The (010) surface of monoclinic ordered InP$_{0.75}$As$_{0.25}$ (Cm, monoclinic) (t$_{film}$ = 8.4 Å) was studied in PET-MAD-S 1.6 (machine-learned potential), where its surface energy γ equals 0.6 J/m2.
Within MACE-MPA-0 (machine-learned potential), the (001) surface of FeB-type titanium monosilicide (t$_{film}$ = 5.0 Å) is found to have a surface energy γ of 2.3 J/m2.
Within LDA, monoclinic ordered Ge$_{0.6}$Si$_{0.4}$ (Cm, monoclinic) is found to have a calculated largest energy gap near the Fermi level of 0.440 eV and a calculated energy of the lowest unoccupied state relative to the highest occupied state of 0.440 eV. Measurements on Ge0.6Si0.4 (alloy, amorphous) find an optical gap of 1.41 eV (film, hydrogenated alloy).
Within rev-vdW-DF2, a two-dimensional structure of orthorhombic PbGePBr (Pmn2$_1$, orthorhombic) (N = 2 layers) is found to have a valence band maximum below the vacuum level of 5.4 eV.
The (10$\bar{1}$0) surface of wurtzite indium(III) nitride (t$_{film}$ = 6.1 Å) was studied in GGA-PBEsol, where its surface energy γ equals 1.3 J/m2.
Within GGA-PBE, the (110) surface of Rh (Fm-3m) (8.0 Å film) (remark: doubtful: it includes the strain energy of another functional's geometry) is found to have a surface energy γ of 2.5 J/m2.
The (110) surface of TiCoNiAl (P4mm) (6.3 Å film) was studied in GGA-PBE, where its D(E) averaged from about 0.2 eV below to about 0.2 eV above E$_F$ equals 0.741 states/eV per atom.
The N$_\text{O}$ defect (site 3 of 6) in monoclinic CdSn$_5$O$_6$ (Pm, monoclinic) (doped with 16.7% nitrogen) was studied in PBE+D3(BJ), where its unit-cell parameter a equals 6.067 Å, its lattice constant b equals 3.906 Å, its unit cell dimension c equals 8.751 Å, its mean distance between the dopant and its 4 nearest neighbours equals 2.206 Å and its atomic volume change ΔΩ/Ω$_0$ equals -1.481 %.